r2SCAN gives Au8Sc6SrKGe8 (P31m, No. 157) a density of 8.64 g/cm^3, a decomposition energy (negative if stable) of 17 meV atom⁻¹, a cohesive energy per atom of 4.26 eV/atom and a total DOS at the Fermi energy of 0.27 per eV per atom.

r2SCAN gives FeMnSi2N4 (Pc, No. 7) an E_f of -0.88 eV/atom.

r2SCAN predicts that TaNi2Pt intermetallic (Pmn2_1, No. 31) has an atomic volume of 13.3 A^3/atom.

r2SCAN predicts that Ga10O14S (C2/m, No. 12) has an E_f of -1.96 eV/atom.

r2SCAN gives copper niobium oxide (CuNbO4) (I4_1md, No. 109) an atomic volume of 10.8 A^3/atom.

Measurements on PdS2 (phase not stated) find a density of 4.92 g/cm³ (phase prepared at 63 kbar, 1450 C, pycnometry). r²SCAN+rVV10 gives palladium disulfide (PdS2) (Pbca, No. 61) a density of 4.96 g/cm^3, a decomposition energy (negative if stable) of -30 meV atom⁻¹ and a cohesive energy per atom of 3.88 eV/atom.

r2SCAN gives hafnium zirconium titanium oxide (Hf4Zr3TiO16) (P1, No. 1) a net magnetic moment μ of 0.00 μ_B/atom.

r2SCAN predicts that the (0001) face of Fe4Ni5Al10 intermetallic (R-3m, No. 166) has a work function φ of 4.22 eV.